At the DD-PBE0 + transition-state theory with r²SCAN prefactors level, interstitial H in non-crystalline InGaZnO4 (168-atom sample no. 4) (remark: a learned potential made the glass; the activation energy is too high, to judge by measurements) shows a log10 of the defect's diffusivity in cm²/s (charge +1, at 100 °C) of -19.4, a log10 of the defect's diffusivity in cm²/s (charge +1, at 200 °C) of -15.5, a log10 of the defect's diffusivity in cm²/s (charge +1, at 300 °C) of -12.9 and a log10 of the defect's diffusivity in cm²/s (charge +1, at 400 °C) of -11.0.
At the ωB97M-V//ωB97X-D3(BJ) level, the gas-phase dissociation IrCp(vtms)(CO)⁺ → Ir(vtms)(CO) + Cp⁺ (vtms: vinyltrimethylsilane) (remark: not checked against measurements) shows a dissociation energy at 0 K of 5.47 eV.
According to HSE06 on r²SCAN geometries, a Zn atom (bonded to 4 O at 1.96 to 2.04 Å) in amorphous In-Ga-Zn oxide (In:Ga:Zn = 1:3:6) (defect-free, quenched sample 7) (remark: such values missed their lab check; a learned potential made the glass) has a quadrupole coupling C_Q of ⁶⁷Zn of -16.3 MHz.
At the r²SCAN with HSE06 band edges level, Ce on Ga's site in Ga3AlP4 in P-43m (an ordered alloy, with the pure elements as reservoirs) (remark: not checked against measurements) shows a formation energy with Fermi level in mid gap of 0.52 eV and a most stable charge with Fermi level in mid gap of 0.00 e.